Computed values

With PBEsol, we obtain for a single copper atom on the (110) face of molybdenum (remark: the same calculation in r2SCAN+rVV10 missed its lab check on metal adatoms) an adsorption energy relative to the free atom (negative = bound) of -3.727 eV. Calculations on an Ir substitutional on Si (IrSi) in 4H-silicon carbide (Si(h) site, total magnetization 2 μ_B (q = -1) and 3 μ_B (q = -2)) with HSE06 + one-dimensional multiphonon theory (remark: such values missed their lab check badly, and real capture can be far faster) yield a direct MPE electron capture cross section at 300 K (initial charge -1) of 5.2e-17 cm², a direct MPE electron capture cross section at 150 K (initial charge -1) of 1.5e-17 cm², a direct MPE electron capture cross section at 450 K (initial charge -1) of 8.6e-17 cm², an electron capture coefficient Cn at 300 K by direct multiphonon capture, initial charge state -1 of 1e-09 cm³/s and a thermal activation energy of σn near 300 K, electron capture at q = -1 of 0.04 eV. Calculations on the gas-phase reaction ZnCl2(PH3) → ZnCl2 + PH3 with PBE0-D3(BJ) (remark: not checked against measurements) yield a bond dissociation enthalpy at 298 K of 43.5 kJ/mol and a molar reaction entropy Δ_rS_m at 298 K and 1 bar of 102 J/(mol K). With RPBE on rescaled r2SCAN geometries, we obtain for N at a vacancy trap on the Al sublattice of rhodium aluminide (space group Pm3̄m) (N with 4 Al and 1 Rh neighbors, one Rh leaving its site to form the antisite Rh_Al, incl. vacancy formation, μ_N from NH₃ consumed and H₂ released, μ_Al from pure Al) (remark: not checked against measurements) an E_sol (no ZPE) of 5.55 eV and a solution energy E_sol with r²SCAN ZPE of 5.14 eV. With r2SCAN+rVV10, we obtain for the V(001)/P4mm-BaTiO₃(001)/V(001) junction in short circuit (17 cation planes thick, ending in BaO, bcc V strained to fit the film, abrupt single-domain model, polarity named as it started) (remark: not checked against measurements) an average out-of-plane polar displacement of cations relative to anions in the bulk of 0.14 Å. Calculations on the reaction of HBr with Al(OH)₂(H₂O)–NHAl(OH)₂(H₂O) (model compound for AlN) that cleaves the Al–N linkage in aqueous solution (1 M pre-complexed etchant, +3 explicit H2O, direct reaction, no adduct formed) with ωB97M-V/C-PCM//B3LYP-D4 (remark: this method missed its lab check; the change with temperature is unreliable; the metal has fewer neighbors than in many solids, so may react far more easily than its film; the metal may hold too few waters; ωB97M-V's barriers on metals are below measured ones; forms with a further bridge, which can be much lower, were left out) yield a log10 of the Eyring rate constant per bond (s⁻¹) at 80 °C and 1 M preassociated etchant of 4.5. Calculations on a P substitutional on O (PO) in sapphire (aluminum oxide) (N↑ − N↓ equivalent to 1 μB at q = +2 and 0 μB at q = +1, higher-lying local minimum at q = +1) with DD-r2SCAN (remark: one charge is never the lowest (negative U); such values missed their lab check) yield a vertical optical emission energy, conduction band to defect, charge +2 before capture of 4.64 eV, a Franck-Condon photoionization energy for electron release from charge +1 of 7.79 eV, a vertical photoluminescence energy for hole capture at charge +1 of 2.36 eV and a vertical optical ionization energy, hole to the valence band, initial charge state +2 of 5.51 eV. Calculations on a Zn atom (neighbours O at 1.96, 2.04, 2.13, 2.19 and 2.29 Å; nearest metal Zn at 2.77 Å; 4.29 Å from the defect) at interstitial H (charge 0; as H on metal; nearest metals Zn at 1.7 Å, Ga at 2.8 Å, Ga at 2.8 Å, Zn at 3.0 Å and Zn at 3.1 Å) in non-crystalline In–Ga–Zn oxide with [In]:[Ga]:[Zn] = 1:3:2 with r²SCAN (remark: a learned potential made the glass; the structure isn't a minimum in HSE06; this form is never the stable one in HSE06) yield a local s spin magnetization inside the PAW sphere of 0.000 electrons, a spin-up minus spin-down p occupancy of the atom's PAW sphere of 0.002 electrons and a net spin of d character in the atom's projector augmented-wave sphere of 0.006 electrons. With HSE06 on r2SCAN+rVV10 geometries, we obtain for Zn-substituted wurtzite AlN, 18.8% on cation sites, with 6.25% of N sites vacant to compensate (cell relaxed to zero stress, single Al₃₉Zn₉N₄₅ SQS, all units switched together via the layered hexagonal phase) (remark: not checked against measurements) a barrier height for polarization switching of 181.0 meV per formula unit. With HSE06-D3(BJ)//r2SCAN+rVV10, we obtain for the reaction O-H* + PCl3 → O-PCl2* + HCl on amorphous SiO2 with 4.1 OH per nm² (1.45 nm² cell) (remark: not checked against measurements; one patch of a glass that a learned potential made; the slab has a lower form) an adsorbed-product state energy with respect to the isolated reactants of -0.49 eV, an E(separated products) − E(separated reactants) of -0.13 eV and a desorption energy of the gaseous by-product of 0.36 eV. Calculations on an O atom (bonded to 3 In; 2.33 Å from the defect) at interstitial H (charge +1; as a hydroxyl; nearest metals In at 2.7 Å, In at 2.7 Å, In at 2.7 Å, In at 2.8 Å and In at 2.9 Å) in amorphous In2O3 with r²SCAN (remark: such values missed their lab check; a learned potential made the glass) yield a NQCC C_Q for ¹⁷O of 5.12 MHz and an asymmetry ηQ of the quadrupole coupling tensor of 0.55. With PBE0-D3(BJ)//ωB97X-D3(BJ), we obtain for the gas-phase dissociative electron attachment e⁻ + Mg(EtCp)2 → Mg(EtCp) + EtCp⁻ (remark: not checked against measurements) a thermodynamic threshold (T = 0 K) of 1.68 eV. Calculations on an O atom (bonded to 2 In and 1 Ga; 3.06 Å from the defect) at interstitial H (charge +1; as a hydroxyl; nearest metals In at 2.4 Å, In at 2.6 Å, Ga at 2.9 Å, In at 3.0 Å and Ga at 3.1 Å) in non-crystalline InGaZnO₄ with r²SCAN (remark: not checked against measurements; a learned potential made the glass; without the cell's charged background, about 0.2 eV higher per unit of positive charge; with the core hole its sign may differ) yield an initial-state oxygen 1s core-electron binding energy minus its mean value in the film without defects of -0.31 eV and an O 1s BE shift (initial state only, same atom, defective minus pristine) of 0.04 eV. With B2GP-PLYP-D3(BJ)//ωB97X-D3(BJ), we obtain for the dissociative attachment process e + SbHBr → Br⁻ + SbH in the gas phase (remark: not checked against measurements) a thermodynamic threshold (T = 0 K) of -0.62 eV. With r²SCAN, we obtain for B on Mg's site next to Na on Mg's site in MgO (space group Fm-3m) (charge 0, Cs symmetry, local vibrational mode: the highest of 4) a mode kinetic energy fraction on the defect B of 0.75, a fraction of the mode's kinetic energy on an O atom 1.40 Å from the defect's B (larger fraction of 2 such atoms) of 0.11, a KE(O)/KE(mode) for O at 1.40 Å from defect B (lower ratio of 2 such atoms) of 0.11 and an angle of the mode eigenvector to a ⟨110⟩ axis at the defect's boron atom of 0 deg. Calculations on a free pair of neutral vanadium and barium atoms (energy: CM frame, scattering: classical, potential: repulsive part, state: lowest found) with scalar-relativistic LDA (remark: not checked against measurements) yield a MTCS at 100 eV of 4.50 Å², a MTCS at 300 eV of 2.80 Å², a MTCS at 1000 eV of 1.48 Å² and a MTCS at 3000 eV of 0.772 Å². With HSE06 on r2SCAN geometries, we obtain for an O atom (bonded to 1 In, 1 Ga and 2 Zn; 3.54 Å from the defect) at an O vacancy holding one H (charge +1; as H on metal; the missing O was bonded to 2 In and 2 Zn; nearest metals Zn at 2.0 Å, In at 2.2 Å, Zn at 2.2 Å, In at 2.3 Å and Ga at 3.7 Å) in amorphous In-Ga-Zn oxide (In:Ga:Zn = 5:1:6) (remark: such values missed their lab check; a learned potential made the glass) a NQCC C_Q for ¹⁷O of 3.02 MHz. With r2SCAN on r2SCAN+rVV10 geometries, we obtain for a surface Rh atom (bonded to 9 Rh, and to N of the adsorbate; 0.1 Å above the adsorbate-free surface's top heavy atom) beside intact adsorbed pyridine on uncovered (111) face of rhodium (surface coverage 1.01 nm⁻²) a ground-state Bader charge of Rh of 0.14 e and a Q_Bader of Rh (final state, incl. core-hole charge) of 0.01 e. Calculations on SiCl₂* on Si-terminated C54-TiSi₂(111) with rev-vdW-DF2 (remark: this method missed its lab check) yield an E_ads (negative if bound) of -1.96 eV and a reaction energy to form it from the gases HCl, SiH₄ and H₂ of -2.16 eV. Calculations on solid Hf(C11H19O2)4 (C11H19O2 has SMILES CC(C)C(=O)C=C([O-])CC(C)(C)C) (molecular crystal, SG C2/c, 2 f.u./primitive cell) with r2SCAN-D4//rev-vdW-DF2 (remark: the same calculation in rev-vdW-DF2 missed its lab check on differences between like compounds; melting and decomposition are ignored; this method overstates metal-organics' vapor pressures, on average over tenfold; a very soft mode may overstate the entropy and pressure) yield a decadic logarithm of the saturation pressure p_sat in Pa at 25 °C of -7.1, a decadic logarithm of the saturation pressure p_sat in Pa at 200 °C of 3.6, a decadic logarithm of the saturation pressure p_sat in Pa at 250 °C of 5.4, a decadic logarithm of the saturation pressure p_sat in Pa at 300 °C of 6.8 and a temperature at which the vapour pressure of the solid reaches 1 Torr of 437 K. With r2SCAN+rVV10//rev-vdW-DF2, we obtain for the sublimation Al2(C2H7N2)2(Me)4(s) → Al2(C2H7N2)2(Me)4(g) (C2H7N2 has SMILES CN(C)[NH-]) (hypothetical molecular solid isotypic with the gallium analogue, P1̄, Z(primitive) = 1) (remark: the same calculation in rev-vdW-DF2 missed its lab check on differences between like compounds) a sublimation energy excluding zero-point and thermal contributions of 109.6 kJ/mol and an enthalpy of sublimation at 298 K of 103.9 kJ/mol. With r2SCAN+rVV10, we obtain for one H2O molecule in Si-rich hydrogenated amorphous silicon nitride (a-SiN:H, 13 at.% H, Si₅₂N₅₆H₁₆ supercell) (static structure, most stable location in one simulation box, center-to-nearest-atom distance in undisturbed glass: 2.38 Å, shortest contact: H···N 2.06 Å) (remark: the glass is a bond-switching model; for the intact gas, which may also react with the glass) a 7th highest guest harmonic frequency in the frozen-host approximation of 170 1/cm, a 8th highest guest harmonic frequency in the frozen-host approximation of 130 1/cm and a 9th highest guest harmonic frequency in the frozen-host approximation of 100 1/cm. With r2SCAN+rVV10, we obtain for the reaction SiMe3(OMe) → SiMe3* + OMe* (SiMe3(OMe) = methoxytrimethylsilane) on clean (111) facet of Cu (simulation cell cross-section 0.88 nm²) (remark: not checked against measurements) an adsorbed-product state energy with respect to the isolated reactants of -0.21 eV. With ωB97M-V/SMD//B3LYP-D4, we obtain for the aqueous-phase F⁻ attack that cleaves the Si–N bond of the SiN_x model cluster Si(NHSiH₃)₂F-NHSiH₃ (with 3 extra explicit water molecules and 1 M etchant, via an associative route) (remark: this method missed its lab check) a ΔE_elec of the adduct intermediate Int3 vs. separated reactants of -43.6 kJ/mol, an E(adduct INT4) − E(separated reactants) of -43.7 kJ/mol, an electronic energy of TS4 (Si–N bond cleavage) relative to the separated reactants of -40.4 kJ/mol and an electronic energy of the product complex relative to the isolated reactants of -106.6 kJ/mol.